PET-OMAD-S (machine-learned potential) predicts that orthorhombic Zr5CN4 (No. 71) has a mean atomic volume of 12.0 Å³/atom. PET-OMAD-S (machine-learned potential) predicts that trigonal Pd2AuTe6 (No. 162) has a mean atomic volume of 24.3 Å³/atom.